NpAsTe (#129), Sb_Te center, dopant: Sb, 12.5% by HSE06 -> net spin moment of the cell 27.61 μB, largest spin moment on one atom 3.836 μB
BiCaO3 (#146), Sn_Bi center (site 1 of 2), 1-in-6 replacement by AM05 -> net spin moment of the cell 0.996 μB, largest spin moment on one atom 0.149 μB
Al3Ga3ScN7 (#8), S_N center (site 3 of 7), 1-in-21 replacement by r²SCAN+D3(BJ) -> net spin moment of the cell 1 μB, largest spin moment on one atom 0.089 μB
Zn2SeMoO7 (P21), N substituting for O (site 6 of 7), 1 in 28 by r²SCAN -> net spin moment of the cell 1 μB, largest spin moment on one atom 0.626 μB
Sr3AsClBr2 (P4/mmm), Se substituting for Br, 1 in 8 by MS0 (remark: doubtful) -> net spin moment of the cell 0.415 μB, largest spin moment on one atom 0.038 μB
pyrochlore In2Ge2O7, Pt_In center, 1-in-8 replacement by AM05 -> net spin moment of the cell 1 μB, largest spin moment on one atom 0.572 μB
SnGeSe2, V_Ge^{0} center (site 1 of 2) in a sheet, 32-atom supercell by PBEsol (remark: doubtful) -> net spin moment of the cell 0.482 μB, largest spin moment on one atom 0.091 μB
olivine-type CoPO4, As_P center, dopant: As, 12.5% by r²SCAN (remark: not the ground state) -> net spin moment of the cell 32 μB, largest spin moment on one atom 3.032 μB
RhAgCaH6 (#216), V_H^{0} center, 72-atom supercell by r²SCAN -> net spin moment of the cell 1 μB, largest spin moment on one atom 0.173 μB
V2Mg3O8 (#64), Ti_V center, 1-in-4 replacement by BEEF-vdW -> net spin moment of the cell 1 μB, largest spin moment on one atom 0.264 μB
K3TeH (#221), V_K^{0} center, 40-atom supercell by PBEsol (remark: doubtful) -> net spin moment of the cell 0.057 μB, largest spin moment on one atom 0.007 μB
K2ScTlCl6 (R3), Sr substituting for K (site 1 of 2), 1 in 8 by AM05 -> net spin moment of the cell 1 μB, largest spin moment on one atom 0.240 μB
ZnMgO2 (#186), V_Mg^{0} center, 32-atom supercell by PBEsol+SOC -> net spin moment of the cell 1.993 μB, largest spin moment on one atom 0.392 μB, largest orbital moment on one atom, in size 0.006 μB
SnMnNa2O4 (#10), H_i^{0} center, 32-atom supercell by HSE06 -> net spin moment of the cell 19.58 μB, largest spin moment on one atom 4.561 μB
Ba4SiGe (#166), V_Ge^{0} center, 24-atom supercell by HSE06 -> net spin moment of the cell 2 μB, largest spin moment on one atom 0.091 μB
MnSrCs2Br6 (#164), Sr_i^{0} center, 30-atom supercell by MVS -> net spin moment of the cell 13.06 μB, largest spin moment on one atom 4.268 μB
In3Al3N5P (Cm), neutral N vacancy (site 1 of 5), 36-atom cell by r²SCAN (remark: doubtful: the moment doesn't fit the electron count, so bands are partly filled on this k-mesh) -> net spin moment of the cell 0.578 μB, largest spin moment on one atom 0.037 μB
ZnTiNb2O8 (P2), Al substituting for Zn, 1 in 4 by r²SCAN+D3(BJ)-ATM -> net spin moment of the cell 1 μB, largest spin moment on one atom 0.157 μB
ZnCd5Te6 (#146), Sb_Te center (site 3 of 4), 1-in-12 replacement by r²SCAN (remark: doubtful) -> net spin moment of the cell 0.482 μB, largest spin moment on one atom 0.091 μB
AlIn3P3As (#25), V_Al^{0} center, 32-atom supercell by PBEsol (remark: doubtful: the moment doesn't fit the electron count, so bands are partly filled on this k-mesh) -> net spin moment of the cell 0.735 μB, largest spin moment on one atom 0.098 μB
ZnCdSi2As4 (#82), Au_Zn center, 1-in-8 replacement by PBEsol (remark: doubtful) -> net spin moment of the cell 0.163 μB, largest spin moment on one atom 0.020 μB
kesterite-type ZnCu2GeS4, B_Ge center, 1-in-4 replacement by r²SCAN (remark: doubtful: the moment doesn't fit the electron count, so bands are partly filled on this k-mesh) -> net spin moment of the cell 0.775 μB, largest spin moment on one atom 0.094 μB
double perovskite RuLa2LiO6, La_Ru^{0} center, 40-atom supercell by PBEsol (remark: not the ground state) -> net spin moment of the cell 7 μB, largest spin moment on one atom 1.273 μB
CaMg5Se6 (C2/m), neutral Mg vacancy (site 3 of 3), 36-atom cell by r²SCAN+D4 (remark: doubtful: the moment doesn't fit the electron count, so bands are partly filled on this k-mesh) -> net spin moment of the cell 0.778 μB, largest spin moment on one atom 0.099 μB